Simulation summary

| crystal | symmetry | system | method | calculated smallest direct gap [eV] | experiment |
|---|---|---|---|---|---|
| SnSe (tin(II) selenide) | - | isolated sheet, isotropic in-plane strain of +1.5% | HSE06@PBE | 1.288 | - |
| trigonal BAl<sub>5</sub>N<sub>6</sub> | No. 156 | - | mBJ | 4.978 | - |
| CdHg2Se3 | P3m1 | - | DFT-HSE06 | 0.323 | - |
| 1T-tin(IV) selenide | - | - | PBEsol0 | 2.008 | smallest direct gap = 1.62 eV (CdI2 type, single crystal, 300 K, forbidden direct transitions, optical absorption edge) |